First-principles data

At the hybrid DFT (HSE06) level, a KCa(NH₂)₃(010) slab in P2₁/c (H-terminated, with KNH₃ beneath, from the bulk band edges) shows an electron affinity of 0.72 eV.
At the r²SCAN+rVV10 level, the (110) surface of Ba12Ga3O4 in Im-3 (ending in 2 Ba over Ba) shows an E_vac − E_F of 2.18 eV.
According to r²SCAN+rVV10 with HSE06 band edges, a missing Ca atom in BaCaMgAsP in Cmc2₁ (in the growth limit that most favours this defect) has an energy of formation for net charge 0 with the electron chemical potential at the VBM of 2.87 eV, an energy of formation for net charge -1 with the electron chemical potential at the VBM of 2.90 eV and an energy of formation for net charge -2 with the electron chemical potential at the VBM of 2.99 eV.
At the r²SCAN with HSE06 band edges level, interstitial Li in AlF3 in P4/nmm (in the growth that favours it most) (remark: further charges may be stable) shows a formation energy with the Fermi level at midgap of -1.16 eV.
At the DFT (r2SCAN) level, a Mn₂CoAl(111) slab in F4̄3m (terminated by a half-occupied layer of Mn, with Mn and Co beneath) shows an E_vac − E_F of 3.73 eV.
At the DFT (r2SCAN) level, Cu at infinite dilution in hexagonal tungsten mononitride in P6̄m2 (remark: it replaces W; with a chemical potential of 0.0 eV for the replaced atom) shows an enthalpy of solution from the pure element of -0.96 eV.
At the r²SCAN+rVV10 level, NbOBr2 in C2 shows a geometric thickness of one layer (without vdW radii) of 4.21 Å, a stacking period per layer in the parent crystal of 6.72 Å and a shortest distance between atoms in adjacent layers of 3.70 Å.
At the r²SCAN+rVV10 level, the (010) surface of CsLuCdTe3 in Cmcm (ending in half a plane of Cs over 2 Te) shows a displacement of surface cesium atoms away from the middle of the slab of -0.34 Å.
At the hybrid DFT (HSE06) level, a PbSnTe₂(100) slab in P4/mmm (terminated by a half-occupied layer of SnTe, with PbTe beneath, from the bulk band edges) shows an electron affinity of 3.94 eV.
According to DFT (r2SCAN), a neutral missing Y atom in Y₃RuSi₃ in C2/m (Wyckoff position 4i (0.1, 0, 0.92), Y-rich limit) has a formation energy before relaxation of 3.46 eV and a change in total magnetic moment of 0.3 μB.
At the r²SCAN with HSE06 band edges level, a native Ag interstitial in AgZnPO₄ (silver zinc phosphate) in P2₁/c shows a zero-phonon transition energy for hole capture by the q = 0 defect of 2.76 eV, a relaxation energy for hole capture in charge state 0 of 0.79 eV, a mean phonon energy E_ph for capture of a hole by the 0 charge state of 44 meV, a classical barrier for nonradiative hole capture in charge state 0 of 1.22 eV, an E_em (radiative h⁺ capture, initial charge 0) of 1.97 eV and a PL FWHM (300 K, hole capture, initial charge 0) of 0.53 eV.
At the hybrid DFT (HSE06) level, substitutional Al in C (carbon) in Fd3̄m shows an E(0/+) - E_VBM of 0.09 eV, an E_CBM - E(0/+) of 5.22 eV, an E(−/0) - E_VBM of 0.88 eV and an E_CBM - E(−/0) of 4.43 eV.